{"compound": "Rb2Si5O11", "space_group": "C2", "method": "r2SCAN+rVV10", "net magnetic moment μ [μB/atom]": 0.0}
{"compound": "hcp Rh", "space_group": "P63/mmc", "method": "PBE", "net magnetic moment μ [μB/atom]": 0.0}
{"compound": "Ca4LaO5", "space_group": "I4/m", "method": "r2SCAN", "net magnetic moment μ [μB/atom]": 0.0}
{"compound": "hafnium nitride bromide (HfNBr)", "space_group": "P4/nmm", "method": "r2SCAN+D4", "net magnetic moment μ [μB/atom]": 0.0}
{"compound": "YTaC2", "space_group": "Pmmn", "method": "r2SCAN", "net magnetic moment μ [μB/atom]": 0.0}
{"compound": "LiMgI3", "space_group": "P-31m", "method": "r2SCAN+rVV10", "net magnetic moment μ [μB/atom]": 0.0}
{"compound": "LiIrS2", "space_group": "P-3m1", "method": "r2SCAN+rVV10", "net magnetic moment μ [μB/atom]": 0.0}
{"compound": "Tl2CdO2Cl4", "space_group": "C2/m", "method": "r2SCAN+rVV10", "net magnetic moment μ [μB/atom]": 0.0}